First-principles data

When Sn3Ag2Ca (space group P6/mmm) (cell parameters taken from BaAg2Sn3) is calculated with DFT-PBEsol, the computed energy gap is 0.00 eV.

We ran HSEsol on In4N2PSb (space group P3m1) (-3% biaxial strain in the (0001) plane, other dimensions held) and found that its computed energy gap is 0.00 eV.

When PbGe8Si3 (space group P3m1) (under 4 GPa) is calculated with r2SCAN50, the computed energy gap is 1.75 eV.

We ran AM05 on Sn2GeSi7 (space group R3m) (remark: doubtful: the gap is so narrow that the bands may be crossed or inverted) and found that its computed energy gap is 0.11 eV.

We ran r2SCAN+SOC on AuAg3CsRbAs2 (space group Cm) (cell parameters taken from RbCsAg3AuP2) and found that its computed energy gap is 1.07 eV.

We ran DFT-PBEsol on ZnMg3O4 (space group P3m1) ((0001) in-plane biaxial strain of +1.5%) and found that its computed energy gap is 2.04 eV.

When Mn3Nb2Ti (space group P4/mmm) (uniaxial [100] strain of +1%) is calculated with r2SCAN+rVV10, the computed energy gap is 0.00 eV.

We ran hybrid DFT (HSE06) on RbSeO4 (space group P-1) (cell parameters taken from KSeO4) and found that its computed energy gap is 5.88 eV.

We ran AM05 on Zn2Cu4SiGeS8 (space group Pm) (cell parameters taken from Cu4Cd2SiGeS8) and found that its computed energy gap is 0.64 eV.

When Ga2ZnGeO6 (space group R3) is calculated with MN15-L, the computed energy gap is 3.33 eV.

When NbLaCa2O6 (space group R3) ((0001) in-plane biaxial strain of +1%) is calculated with r2SCANh, the computed energy gap is 5.07 eV.

When InCu2BSe4 (space group I-4) is calculated with DFT (r2SCAN), the computed energy gap is 0.97 eV.